Sn<sub>Ti</sub> in Ti<sub>3</sub>Zn<sub>3</sub>N (space group Fd-3m, cubic) (sublattice concentration 1/12) was studied in r2SCAN, where its lattice constant a equals 11.48 Å, its average bond length at the dopant site (2 nearest neighbors) equals 2.398 Å and its ΔV<sub>atom</sub>/V<sub>atom</sub> equals 2.143 %.

Within r²SCAN+D3(BJ), a two-dimensional (2D) nanosheet of ordered PtSe<sub>1.5</sub>Te<sub>0.5</sub> (space group Pm, monoclinic) (2 ML) is found to have a theoretical band gap of 0.21 eV.

Within r²SCAN+D3(BJ), V<sub>Cu</sub>[0] in TiRhCuAl (space group F-43m, cubic) (32 atoms/cell) is found to have an average DOS within approximately ±0.4 eV of the Fermi level of 0.682 states/eV per atom.

V<sub>Te</sub>[0] in AuAsTe (space group Pnma, orthorhombic) (24-atom simulation cell, with respect to the elemental phases) was studied in MACE-MPA-0 (machine-learned potential), where its E<sub>form</sub> equals 1.13 eV.

Within PET-OMAD-S (machine-learned potential), a (1 0 1)-oriented ordered Mg<sub>0.2</sub>Zn<sub>0.8</sub>Zr surface (space group P4/mmm, tetragonal) (slab thickness = 6.5 Å) is found to have a γ<sub>surf</sub> of 1.72 J/m2.

N<sub>i</sub>[0] in Y<sub>8</sub>NSe<sub>3</sub>S<sub>3</sub> (space group R-3m, rhombohedral) (30-atom simulation cell, with respect to the elemental phases) was studied in HSE06 (remark: doubtful: it includes the strain energy of another functional's geometry), where its E<sub>form</sub> equals -1.08 eV.

a (1 1 0)-oriented BeCd<sub>2</sub>O<sub>3</sub> surface (space group Cmc2<sub>1</sub>, orthorhombic) (slab thickness = 5.0 Å) was studied in HSE12, where its electron affinity (EA) equals 3.47 eV.

Within r2SCAN, Sn<sub>Ge</sub>[0] (site 6 of 6) in ordered Sn<sub>0.25</sub>Ge<sub>0.75</sub> (space group R3m, rhombohedral) (32 atoms/cell) is found to have an average DOS within approximately ±0.4 eV of the Fermi level of 0.062 states/eV per atom.